| formula | symmetry | case | theory | remark | log10 of the diffusivity in m²/s (100 °C) | log10 of the diffusivity in m²/s (400 °C) | log10 of the diffusivity in m²/s (800 °C) | activation energy of diffusion (Arrhenius slope at 400 °C) [eV] | log10 of the diffusion prefactor D0 in m²/s (400 °C) |
|---|---|---|---|---|---|---|---|---|---|
| cubic vanadium | Im-3m | Cl diffusing interstitially | r2SCAN+rVV10 + harmonic transition-state theory on rescaled r2SCAN geometries and vibrations | not checked against measurements; run without spin, though r2SCAN would give the crystal moments | -16.3 | -12.1 | -10.1 | 0.71 | -6.8 |